DFT (PBEsol) gives Li₂VMoO₄ (P-1, #2) a DOS within ~0.4 eV of EF of 0.390 states/eV per atom.
DFT (PBE) predicts that an Al_Si center in Zr₂Si (I4/mcm, #140) (1 in every 8 substituted) has a DOS within ~0.4 eV of EF of 0.615 states/eV per atom.
LAK gives SiAl₂ (P-3m1, #164) a DOS within ~0.4 eV of EF of 0.376 states/eV per atom.
LAK gives pyrite-type PdS2 (Pa-3) (remark: doubtful: the average over energy may be far from the value at the Fermi level itself, and can even change the other way) a DOS within ~0.4 eV of EF of 0.556 states/eV per atom.
DFT (LDA) predicts that Mn₃Co₂IrGe₆ (Cmmm, #65) has a DOS within ~0.4 eV of EF of 0.678 states/eV per atom, a spin polarization near the Fermi level of 9.24 % and a maximum site-projected spin moment of 1.766 μB.
DFT (PBE) gives SnGe₄C (P3m1, #156) a DOS within ~0.4 eV of EF of 0.201 states/eV per atom.
r2SCAN+D3(BJ)-ATM gives a neutral O interstitial in HfZrTi4N6 (P-1) (24-atom cell) a DOS within ~0.4 eV of EF of 0.350 states/eV per atom.
r2SCAN+rVV10 gives B2 MnZn (Pm-3m, #221) a DOS within ~0.4 eV of EF of 0.390 states/eV per atom and a maximum site-projected spin moment of 3.775 μB. In experiments on Mn0.50Zn0.50 (alloy, β1, CsCl type, Pm-3m), the ordered moment is 3.4 μB (for Mn, canted, total Mn moment, neutron diffraction).
DFT (PBE) gives a Ru_Fe center (site 3 of 3) in Fe₃Co₅ (Pmm2, #25) (doped with 16.7% ruthenium) a DOS within ~0.4 eV of EF of 1.025 states/eV per atom, a spin polarization near the Fermi level of -58.89 %, a net magnetic moment of the simulation cell (spin only) of 32.04 μB and a maximum site-projected spin moment of 2.743 μB.
DFT (PBEsol) predicts that a neutral Hᵢ center in NaAlSi (P4/nmm, #129) (biaxial ε∥ = +0.75% on (001), 24 atoms/cell) has a DOS within ~0.4 eV of EF of 0.175 states/eV per atom.
revPBE gives TiWRh2 (P4/mmm) a DOS within ~0.4 eV of EF of 0.904 states/eV per atom.
MS2 predicts that Fe2P-type Pd₂Ge has a DOS within ~0.4 eV of EF of 0.215 states/eV per atom.
r2SCAN+D3(BJ) gives a Ti_Hf center in HfTa₄C₅ (R-3m, #166) (1 in every 4 substituted) a DOS within ~0.4 eV of EF of 0.278 states/eV per atom.
DFT (PBEsol) gives Ru₃TiAl₂ (P-3m1, #164) a DOS within ~0.4 eV of EF of 0.599 states/eV per atom, an isotropic shear modulus μ (Hill approximation) of 112.6 GPa, an isotropic Young's modulus in the Voigt–Reuss–Hill (VRH) scheme of 289.8 GPa, a highest zone-center phonon frequency of the computed cell of 351.9 1/cm, an isotropically averaged Drude plasma energy of 4.476 eV and a Drude plasma frequency for light polarized in the basal plane of 4.625 eV.
DFT (PBEsol) predicts that C substituting for N in Ga2NAs (P3m1) (25% C) has a DOS within ~0.4 eV of EF of 0.131 states/eV per atom.
DFT (PBE) predicts that an As_Si center (site 2 of 2) in TaTi₃Si₄ (Pmmm, #47) (doped with 25% arsenic) has a DOS within ~0.4 eV of EF of 0.562 states/eV per atom.
rev-vdW-DF2 gives a Cl_S center (site 1 of 2) in Pt₃S₂Se₄ (P3m1, #156) (1 in every 8 substituted) a DOS within ~0.4 eV of EF of 0.282 states/eV per atom.
DFT (LDA) gives CoNiSi₄ (Pmmn, #59) a DOS within ~0.4 eV of EF of 0.207 states/eV per atom.
DFT (r2SCAN) predicts that AuAg₉In₂ (P4/mmm, #123) has a DOS within ~0.4 eV of EF of 0.282 states/eV per atom.
DFT (PBEsol) predicts that a neutral Au_Sb center in AuSn₂Sb₂ (P-1, #2) (30-atom supercell) has a DOS within ~0.4 eV of EF of 0.405 states/eV per atom.
DFT (PBEsol) predicts that a F_O center in Zr₄Pd₂O (Fd-3m, #227) (1 in every 4 substituted) has a DOS within ~0.4 eV of EF of 1.003 states/eV per atom.
DFT (LDA) gives Ti₃O₅ (Cmcm, #63) a DOS within ~0.4 eV of EF of 0.623 states/eV per atom.
DFT (PBEsol) predicts that a neutral Ta_Nb center in ordered Ta₀.₅Nb₀.₅C (P4/mmm, #123) (32-atom supercell) has a DOS within ~0.4 eV of EF of 0.333 states/eV per atom.
DFT (LDA) gives a neutral H interstitial in PbGe (F-43m) (32-atom cell) a DOS within ~0.4 eV of EF of 0.135 states/eV per atom.